Computed values

formula  space group  experimental value  theory  remark  result
Ba₄Ce₂In₂O₁₁  Pm  -  r2SCANh  -  E_form -2.89 eV atom⁻¹
SbSc₄Te₃  P3̄m1  -  r2SCAN+rVV10  -  bulk modulus 71 GPa
Ca₂CoIn₈  P4/mmm  -  DFT-r2SCAN  -  degree of current spin polarization (negative when minority-spin dominated) 0.00 %; minimum plasma frequency over all directions 2.53 eV; largest plasma energy ħω_p along any direction 4.03 eV; resistivity–mean free path product 23.1 10⁻¹⁶ Ω m²; ρ × λ (best axis) 19.1 10⁻¹⁶ Ω m²; ρλ figure of merit along the least favorable axis 40.5 10⁻¹⁶ Ω m²
inverse spinel magnesium indate  Imma  -  DFT-r2SCAN  -  D_calc 6.02 g/cm^3; decomposition energy (negative if stable) 33 meV/atom; E_coh 4.69 eV atom⁻¹
ordered InSb₀.₅P₀.₅  R3m  -  Boltzmann equation in r2SCAN  without scattering by electrons; metallic, and in good metals electrons carry most of the heat; the lattice part leaves out scattering by electrons, so may be too high  κ_L anisotropy (max/min) at 300 K from the r²SCAN phonon BTE 1.24; lattice contribution to the thermal conductivity along the least conducting axis at 300 K, calculated by solving the BTE with the r²SCAN functional 11.26 W m⁻¹ K⁻¹; average lattice thermal conductivity at 300 K (r2SCAN) 13.1 W m⁻¹ K⁻¹
B₂FeInO₆  R3̄  -  r2SCAN+U  -  E_form -2.28 eV atom⁻¹
CaGdHg2  Fm-3m  -  DFT-r2SCAN  -  mean atomic volume 26.1 Å3/atom
14H-carborundum  -  SiC (α): electronic permittivity 6.7 (from n squared)  DFT-r2SCAN  -  ion-clamped dielectric constant (r²SCAN) 6.60
GeMg₂N₄Sn  Pc  -  DFT-r2SCAN  -  D_calc 4.80 g/cm^3; decomposition energy (negative if stable) 6 meV/atom; E_coh 4.33 eV atom⁻¹
AsSbSe₃  P2₁/c  -  r2SCAN+rVV10  -  E_form -0.20 eV atom⁻¹
InS₃Sm  Pmc2₁  -  DFT-r2SCAN  -  E_form -1.58 eV atom⁻¹
CaMnF6  R-3  -  r2SCAN+U  -  phonon mean free path at 50% cumulative lattice thermal conductivity at 300 K (BTE, r2SCAN+U) 11.2 nm; Γ_4ph/Γ_total of heat-carrying phonons at 300 K (r2SCAN+U, BTE) 33.7 %
S₂Sc₂Se  Fddd  -  DFT-r2SCAN  -  D_calc 3.46 g/cm^3; decomposition energy (negative if stable) 1 meV/atom; E_coh 5.42 eV atom⁻¹
Sr2ZnAl  Amm2  -  r2SCAN, for the best-conducting or the mean polarisation  above a zero of ε1 at 2.28 eV that is too damped to count  E_pl of the lowest plasmon mode (best-conducting or average polarization) 9.89 eV
wolframite-type InVO4  P2/c  InVO4 (phase not stated): density 4.61 g/cm³ (crystalline phase)  DFT-r2SCAN  -  D_calc 5.79 g/cm^3; decomposition energy (negative if stable) 57 meV/atom; E_coh 5.30 eV atom⁻¹
CuIn2Se4  Fd-3m  -  r2SCAN+rVV10  -  reflectivity difference ΔR between polarisations at λ = 633 nm 0 points; imaginary part of the interband dielectric function averaged over 800–2500 nm 6.2; spectrally averaged (700–1350 nm) volume-normalised absorption of a small nanosphere in water 17.32 μm² per μm³; spectrally averaged (400–700 nm) volume-normalised absorption of a small nanosphere in water 4.7 μm² per μm³